Computed values

compound  space group  case  theory  remark  result
Ge₂O₆Zr  C2/c  mobile electrons  HSE06 + spin-orbit coupling  -  Seebeck coefficient at 300 K and a carrier concentration of 1e+18 cm⁻³ -488 uV/K; Seebeck coefficient at 300 K and a carrier concentration of 1e+19 cm⁻³ -295 uV/K; Seebeck coefficient at 300 K and a carrier concentration of 1e+20 cm⁻³ -134 uV/K; Seebeck coefficient at 300 K and a carrier concentration of 1e+21 cm⁻³ -41 uV/K
Cd₂MgS₃  Imm2  -  r2SCAN meta-GGA  signs depend on the cell's orientation  r13^ion 0.87 pm/V; r51^ion 0.85 pm/V; r42^ion -0.66 pm/V; r23^ion -0.55 pm/V; r33^ion 0.07 pm/V
F₂Ge₂MnTe₂  P4̄m2  -  r2SCAN meta-GGA  has imaginary modes; without LO-TO splitting  highest-frequency Γ mode without LO–TO splitting 266 cm⁻¹
AgGa₅S₄Se₄  P4̄2m  p-type carriers  r2SCAN + spin-orbit coupling  The undoped crystal's own electrons and holes change the coefficient by 10 μV/K or more up to 10¹⁸ per cm³ at 900 K, and the second set's often at heavier doping and lower temperature too. Those values hang on the gap, and on giving electrons and holes the same relaxation time. r2SCAN usually makes a gap too narrow. HSE06 gives these bands a gap of 1.49 eV  (S²σ/τ)_max at T = 300 K 17 ×10¹⁰ W/(m K² s); (S²σ/τ)_max at T = 600 K 34 ×10¹⁰ W/(m K² s); (S²σ/τ)_max at T = 900 K 50 ×10¹⁰ W/(m K² s)
Dy₃FeGaS₇  P6₃  -  r2SCAN meta-GGA  -  root-mean-square displacement of dysprosium along the c axis at 298 K 0.092 Å; root mean square atomic displacement (Dy, ⊥ c, 298 K) 0.093 Å; root-mean-square displacement of iron along the c axis at 298 K 0.093 Å; root mean square atomic displacement (Fe, ⊥ c, 298 K) 0.114 Å; root-mean-square displacement of gallium along the c axis at 298 K 0.078 Å; root mean square atomic displacement (Ga, ⊥ c, 298 K) 0.093 Å
Al₂GeS  I4̄2d  -  r2SCAN meta-GGA  -  c_V(298 K) 0.550 J g⁻¹ K⁻¹
Ag₂Al₂SeTe₃  C2  -  r2SCAN+rVV10 and r2SCAN  signs depend on the cell's orientation  piezoelectric coefficient e14 -0.04 C m⁻²; piezoelectric coefficient e16 -0.09 C m⁻²; piezoelectric coefficient e21 -0.16 C m⁻²; piezoelectric coefficient e22 -0.02 C m⁻²; piezoelectric coefficient e23 0.13 C m⁻²; piezoelectric coefficient e25 0.08 C m⁻²
Pb2O3  Cmcm  -  r2SCAN + spin-orbit coupling  The undoped crystal's own electrons and holes change the coefficient by 10 μV/K or more up to 10¹⁸ per cm³ at 900 K, and the second set's often at heavier doping and lower temperature too. Those values hang on the gap, and on giving electrons and holes the same relaxation time. r2SCAN usually makes a gap too narrow. HSE06 gives these bands a gap of 1.86 eV  undoped Seebeck coefficient α at 900 K (scattering rate ∝ DOS) -697 uV/K